DFT results

HSE06 on r²SCAN geometries predicts that S-doped 3C-SiC (F-43m) with 3.12% of the C sites substituted (1.5×10²¹ cm⁻³) (neutral dopants in a periodic supercell, undoped r2SCAN lattice parameters, without SOC) (remark: not checked against measurements) has a number of free electrons per dopant of 2 and a calculated band gap of the undoped host of 2.223 eV.
optB86b-vdW gives an antiparallel MgCl2/PtSe2 heterobilayer with AbC AcB stacking (MgCl2 on top) (stacking listed bottom to top, anions in uppercase, layers strained to a common in-plane lattice constant) (remark: not checked against measurements) an electrostatic potential step (vacuum above minus below) of 202.7 mV, an interlayer shear mode of rigid layers of 17.4 cm-1 and an interlayer breathing mode of rigid layers of 33.2 cm-1.
ωB97X-D3(BJ) gives the reactant complex of the gas-phase addition Mo((CH3)3CN)2Cl2 + H2O → Mo((CH3)3CNH)((CH3)3CN)(OH)Cl2 (spin singlet) a H-O distance (bond that the reaction breaks) of 0.97 Å, a H-O Mayer bond order (bond that the reaction breaks) of 0.94, a Mo-O distance (bond that the reaction forms) of 2.32 Å, a Mo-O Mayer bond order (bond that the reaction forms) of 0.31, a H-N distance (bond that the reaction forms) of 3.70 Å and a H-N Mayer bond order (bond that the reaction forms) of 0.00.
DFT-PBEsol gives monoclinic (P21/c) HfO2 with Al on 6.25% of the cation sites and H on 3.12% of the anion sites (stress-free, one quasi-random Hf30Al2O62H2 cell) (remark: not checked against measurements) a shortest edge of the pseudocubic cell of 5.098 Å, a middle edge of the pseudocubic cell of 5.140 Å and a longest edge of the pseudocubic cell of 5.257 Å.
DFT-PBEsol predicts that the band of the C-H stretch of CH3 bonded to three Mo (the higher in wavenumber of 2 such; one mode per cell) at the reacting site after the step Pt(MeCp)Me3 → Pt(MeCp)Me2* + Me* on bare Mo(110) (1.1 nm² cell) (remark: other bonds also changed, which the equation doesn't show; the product may have lower forms) has a mean length of the stretching bonds of 1.122 Å.
DFT (r2SCAN) predicts that a free-standing 0.76 nm diameter [110] nanowire of PtAl2 (platinum dialuminide) [Fm-3m, cubic] (Al7Pt4 per period, 11 atoms in total) (remark: magnetic here, unlike the bulk, perhaps spuriously; another spin state competes) has a largest atomic magnetic moment of 0.03 μB, a lowest atomic magnetic moment (negative if opposed to the largest) of 0.01 μB and a net sum of the atomic magnetic moments (per 11-atom cell) of 0.19 μB.
hybrid DFT (HSE06) predicts that interstitial fluorine in amorphous indium zinc oxide (In:Zn = 1:2) (site where it relaxes to a fluoride ion in the -1 charge state, F coordinated to two In (2.21, 2.23 Å) and one Zn (2.33 Å), Fermi level at the CBM, referenced to ½F2) (remark: a learned potential made the glass; not checked against measurements; one site in one model) has a formation energy (charge -1) of -2.95 eV.
ωB97X-D3(BJ) predicts that an intermediate along the protonolysis pathway SiH2INH2(g) + NH3(g) → SiH2(NH2)2(g) + HI(g) (singlet spin state, no reacting bonds other than H–N (old) and Si–N (new)) has a Si-I distance (bond that the reaction breaks) of 3.46 Å, a Si-I Mayer bond order (bond that the reaction breaks) of 0.15, a H-N distance (bond that the reaction breaks) of 1.07 Å, a H-N Mayer bond order (bond that the reaction breaks) of 0.79, a Si-N distance (bond that the reaction forms) of 1.87 Å and a Si-N Mayer bond order (bond that the reaction forms) of 0.78.
rev-vdW-DF2 gives the MoOCl4 adsorbate on a tetragonal MoSi2(112) slab with Si termination and a pre-existing I adlayer of 5.6 atoms nm⁻² (1.24 nm² of surface per periodic cell) (remark: this method missed its lab check on clean surfaces; the surface itself rearranges; the layer rearranges into a higher form than its reference, and a lower one may exist; the search may have missed a lower arrangement of the layer) an adsorption energy (negative if bound) of -1.36 eV.
DFT (r2SCAN) gives a free-standing 0.64 nm diameter [001] nanowire of Ni2Si (dinickel silicide) [Pnma, orthorhombic] (Ni14Si7 per period, 21 atoms in total) (remark: magnetic here, unlike the bulk, perhaps spuriously; functionals differ widely on its moments; another spin state competes; another spin state is nearly tied, and may conduct very differently) a density of states at the Fermi level of 0.371 states/(eV atom).
r²SCAN-D4//ωB97X-D3(BJ) gives the ligand redistribution SiHI2CH3(g) + Al(CH3)3(g) → SiI2(CH3)2(g) + AlH(CH3)2(g) (remark: not checked against measurements) an activation enthalpy at 298 K (from separated reactants, singlet path) of 69.2 kJ/mol.
HSE06 on r²SCAN geometries predicts that an In atom (bonded to 5 O; to 6 O without the defect; 3.12 Å from the defect) at an O vacancy (charge 0; the missing O was bonded to 3 Ga; nearest metals Ga at 1.5 Å, Ga at 1.6 Å, Ga at 2.6 Å, In at 3.1 Å and Ga at 3.4 Å) in In-Ga-O in the amorphous phase (In:Ga at. ratio 1:2) (remark: such values missed their lab check, which had only other elements; a learned potential made the glass) has a quadrupole coupling C_Q of ¹¹⁵In of -416 MHz.
HSE06 on r²SCAN geometries gives an O atom (bonded to 1 In and 3 Ga; 3.66 Å from the defect) at interstitial H (charge -1; as a hydroxyl; nearest metals Ga at 2.3 Å, In at 2.4 Å, In at 2.5 Å, In at 2.7 Å and In at 2.8 Å) in amorphous In-Ga oxide (In:Ga = 2:1) (remark: such values missed their lab check; a learned potential made the glass; it may ionize in a larger cell; metals trap two of the electrons, and in HSE06 such forms are almost never as stable as charge +1) a quadrupole coupling C_Q of ¹⁷O of -1.65 MHz.
DFT-PBEsol gives the band of the C-C stretch of CH bonded to two C and two Ru (mixed with the Ru-C stretch of C bonded to two C and four Ru; bend of CH bonded to two C and two Ru; the lower in wavenumber of 2 such; one mode per cell) at the reacting site after the step RuCp2 → C10H9Ru* + H* (RuCp2 dissociates at a C-H bond of a ring) on bare Ru(0001) (1.0 nm² cell) (remark: the product may have lower forms) a mean length of the stretching bonds of 1.508 Å.
PBE0-D3(BJ)//ωB97X-D3(BJ) predicts that the gas-phase addition OsO4 + N2H4 → OsO3(NH2NH)(OH) (remark: not checked against measurements; a species has a lower, rearranged form) has a reaction enthalpy at 298 K of 38.5 kJ/mol.
optB88-vdW//rev-vdW-DF2 predicts that an adlayer of iPr-amd on Al-terminated NiAl(100) (1.49 nm² cell, iPr-amd: N,N'-diisopropylacetamidinate) (remark: not checked against measurements) has a mean formation energy per adsorbate (0.7 per nm², against CH4(g), NH3(g) and H2(g)) of 3.72 eV, a mean formation energy per adsorbate (1.3 per nm², against CH4(g), NH3(g) and H2(g)) of 3.70 eV and a mean formation energy per adsorbate (2.0 per nm², against CH4(g), NH3(g) and H2(g)) of 4.00 eV.
DFT (r2SCAN) gives Zn on Ga's site next to a vacancy of Ga in InGaZnO4 [P2/m] (with its cations ordered, net spin 0 μB at charge -2 and 1 μB at charge -3, in a metastable form at charge -2) (remark: one charge is never the lowest (negative U); may be a broken-symmetry spin state; the pair isn't bound at some charges; such barriers missed their lab check, and real ones can be far lower) a classical capture barrier from the configuration-coordinate curves (electron capture at charge -2) of 0.12 eV, a Marcus capture barrier (electron capture at charge -2) of 0.13 eV and a Marcus capture barrier (hole capture at charge -3) of 0.14 eV.
rev-vdW-DF2 gives monolayer H-MoTe2 on a polar α-In2Se3-type Ga2Te3 monolayer (2×2 on √3×√3 cells, rotated by 30°, the polar layer strained to fit, the polar layer's dipole away from H-MoTe2, which lies on its sixfold side) (remark: not checked against measurements; rough, as the gap is nearly or fully closed) a valence band offset (H-MoTe2's edge minus the polar layer's) of -0.080 eV, a valence band edge of H-MoTe2 relative to the vacuum below the polar layer of -4.505 eV, a conduction band offset (H-MoTe2's edge minus the polar layer's) of 1.048 eV and a conduction band edge of H-MoTe2 relative to the vacuum below the polar layer of -3.340 eV.
rev-vdW-DF2 gives the band of the O-H stretch of hydrogen-bonded OH bonded to Si (one mode per cell) at the reacting site before the step O-HfCl3* + iPrOH → O-HfCl2(OiPr)* + HCl (earlier: HfCl4 binds at O-H and loses Cl as HCl) on α-cristobalite SiO2(101) with 4.9 single silanols per nm² (1.6 nm² cell) (remark: not checked against measurements) an infrared intensity (per cell, field normal to the surface) of 120 km/mol.
LAK on r²SCAN geometries gives cubic In2O3 (space group Ia-3) in which Hf replaces 1.56% of the In atoms (4.8×10²⁰ cm⁻³) (periodically repeated neutral dopants, site with 6 O neighbors and point symmetry 2, r2SCAN lattice constants of the pristine host, no SOC) (remark: not checked against measurements; another form is close in energy, and other methods may prefer it) a band velocity relative to the undoped band's (corrected for the array's band folding, at the Fermi surface) of 0.99, a spectral weight kept by the unfolded band (at the Fermi surface) of 99 %, a share of the band on Hf (at the Fermi surface) of 0.4 % and a share of the band on the replaced atom before doping (at the Fermi surface) of 0.9 %.
optB88-vdW on rev-vdW-DF2 geometries predicts that an ordered monolayer of the carboxylic acid C5H10O2 (R-COOH → RCOO* + ½ H2, R = butyl) on bare Re(0001) (5.08 molecules per nm², 1 per cell) (remark: this kind of calculation missed its lab check; such changes were mostly too negative; noisy by about 0.05 eV) has a change in work function on coating of -1.81 eV.
r²SCAN on HSE06 geometries predicts that In on Si's site next to interstitial Cr in diamond cubic Si [Fd-3m] (charge 0, spin 5/2, about C3v symmetry, nucleus: Si with 4 Si at 2.32 to 2.36 Å, 4.82 Å from the atom with the most spin, mean of 3 alike) has a net spin on the atom (in its Voronoi cell) of 0.016 electrons.
PBE0-D3(BJ) on r²SCAN+rVV10 geometries gives the reaction Si-O + HF → Si-F + H-O of one molecule with one Si-O bond in amorphous Na2Si2O5 (at one 1.67 Å bond picked as typical, with the attacked Si bonded to 4 O, and the leaving O to 2 Si at an angle of 128° to the bond) (remark: not checked against measurements; a learned potential made the glass; other bonds change too; the search is unsure in glasses with a metal) an energy of the molecule beside the bond before it reacts (relative to the free gas and the empty glass) of -0.96 eV.
PBEsol on HSE06 geometries gives a pair made of tantalum on the hafnium site and yttrium on the hafnium site in o-hafnium oxide [Pca21, orthorhombic] (defect charge -1, electron spin 1/2, point symmetry ~C1) (remark: the electron may be partly the host's own) a net spin on all the Hf atoms of 0.13 electrons, a net spin on all the O atoms of 0.27 electrons, a net spin on all the Ta atoms of 0.60 electrons and a net spin on all the Y atoms of 0.00 electrons.
PBEsol on HSE06 geometries predicts that iridium on the aluminum site in AlN (aluminum nitride) (defect charge 0, total spin 1, approximate point group C3v) has a net spin on all the Al atoms of 0.19 electrons, a net spin on all the Ir atoms of 1.08 electrons and a net spin on all the N atoms of 0.73 electrons.
hybrid DFT (HSE06) gives vanadium (V, which isn't a vacancy) on Si's site next to a vacancy of C in 4H-SiC [P63mc] (4H polytype, charge +1, spin 1, on the hexagonal site of C and the hexagonal site of Si, about C3v symmetry, nucleus: Si with 4 C at 1.88 to 1.91 Å, 5.23 Å from the atom with the most spin, mean of 6 alike) a net spin on the atom (in its Voronoi cell) of 0.004 electrons, a net p spin on the atom (in its PAW sphere) of 0.002 electrons and a net d spin on the atom (in its PAW sphere) of 0.001 electrons.
DFT-PBEsol predicts that a single Co adatom at a close-packed step of Pd(100) (remark: the same calculation in r2SCAN+rVV10 missed its lab check on barriers) has a hopping barrier on the upper terrace of 1.073 eV, a hopping barrier along the step's foot of 0.738 eV, a barrier for descending the step by a hop, from its upper edge of 1.262 eV, a Ehrlich-Schwoebel barrier by a hop (descent saddle less terrace saddle) of 0.270 eV, a barrier for descending the step by exchange, from its upper edge of 0.393 eV and a Ehrlich-Schwoebel barrier by exchange (descent saddle less terrace saddle) of -0.598 eV.
PW6B95-D3(BJ)//ωB97X-D3(BJ) predicts that the product complex of the gas-phase protolysis Zr(N(CH3)2)4 + CH3OH → Zr(N(CH3)2)3(CH3O) + HN(CH3)2 (spin singlet) (remark: not checked against measurements) has an enthalpy at 298 K relative to the separated reactants of -130.3 kJ/mol.
transition-state theory on RPBE//r²SCAN+rVV10 predicts that the reaction Zn(C2H5)2(g) + H* → ZnC2H5* + C2H6(g) (exchange with a surface group; the molecule's C atom bonds to the surface group's H atom, and the rest of the molecule stays on the surface) at a surface N atom on H-terminated GaN(000-1) (0.75 ML H coverage, 1.05 nm² surface cell) (remark: not checked against measurements) has a log10 of the rate of crossing the barrier in s⁻¹ (from the gas at 1 Torr, per free site, 700 °C) of -5.8, a log10 of the rate of crossing the barrier in s⁻¹ (from the gas at 1 Torr, per free site, 900 °C) of -4.7 and a log10 of the rate of crossing the barrier in s⁻¹ (from the gas at 1 Torr, per free site, 1100 °C) of -3.9.
optB88-vdW//rev-vdW-DF2 predicts that AlH(N(CH3)2)2 adsorbed on Al-terminated D023-ZrAl3(110) (remark: the same calculation in rev-vdW-DF2 missed its lab check) has an adsorption energy (negative if bound) of -3.02 eV and a formation energy (against Al(s), CH4(g), NH3(g) and H2(g)) of 0.35 eV.
PBEsol on HSE06 geometries predicts that Co on Mg's site in MgO [Fm-3m] (charge -1, spin 1, about Oh symmetry, nucleus: Co with 6 O at 2.21 Å, part of the defect and with the most spin) has a net spin on the atom (in its Voronoi cell) of 1.849 electrons.
TASK predicts that O vacancy in the vicinity of the a-HfO2/a-La2O3 interface (d = 5.4 Å from interface 1 into a-HfO2, local coordination 3 × Hf) (remark: one site in one model; not converged with the cell's size; a lower structure may be missing; the same calculation in HSE06 missed its lab check) has a transition level above valence band of amorphous La2O3 (+2/0) of 3.42 eV.